Computed values

crystal & space group & system & theory & remark & result \\
\hline
zinc-blende ZnTe & - & H–P defect pair (H$_{i}$–P$_{Te}$), minimum-energy configuration at every charge state & HSE & the pair may not be bound; not checked against measurements & lowest diagonal component of the elastic dipole tensor in its principal axes, for charge state -2 and a Fermi level at the valence band edge (positive if it swells the crystal) -4.9 eV; P$_2$ (principal elastic dipole components ordered P$_1$ ≤ P$_2$ ≤ P$_3$, positive = expansive), q = -2, E$_F$ = E$_{VBM}$ -3.7 eV; maximum principal elastic dipole, charge -2, E$_F$ − E$_{VBM}$ = 0 (positive for expansion) -3.0 eV \\
wurtzite GaN & - & Sn–Be defect pair (SnGa–BeGa), minimum-energy configuration at every charge state & DD-r2SCAN & not checked against measurements & algebraically smallest eigenvalue of P$_{ij}$, the elastic dipole tensor, in the 0 charge state (positive if the crystal expands) -1.5 eV; middle principal value of the elastic dipole tensor P$_{ij}$ at q = 0 (positive = expands the crystal) -1.1 eV; largest eigenvalue of the defect force-dipole tensor at charge 0 (positive when the defect expands the lattice) -0.5 eV \\
diamond-cubic Ge & Fd$\bar{3}$m, No. 227 & S–N defect pair (SGe–NGe), minimum-energy configuration at every charge state & DD-r2SCAN & - & lowest diagonal component of the elastic dipole tensor in its principal axes, for charge state +1 and a Fermi level at the valence band edge (positive if it swells the crystal) -16.0 eV; P$_2$ (principal elastic dipole components ordered P$_1$ ≤ P$_2$ ≤ P$_3$, positive = expansive), q = +1, E$_F$ = E$_{VBM}$ -16.0 eV; maximum principal elastic dipole, charge +1, E$_F$ − E$_{VBM}$ = 0 (positive for expansion) 6.8 eV \\
monoclinic ZrO$_2$ & - & Y–Ti defect pair (YZr–TiZr), minimum-energy configuration at every charge state & HSE & the pair may not be bound; the supercell may bias an open shell's anisotropy; not checked against measurements & lowest diagonal component of the elastic dipole tensor in its principal axes, for charge state -2 and a Fermi level at the valence band edge (positive if it swells the crystal) 1.5 eV; P$_2$ (principal elastic dipole components ordered P$_1$ ≤ P$_2$ ≤ P$_3$, positive = expansive), q = -2, E$_F$ = E$_{VBM}$ 3.4 eV; maximum principal elastic dipole, charge -2, E$_F$ − E$_{VBM}$ = 0 (positive for expansion) 12.6 eV \\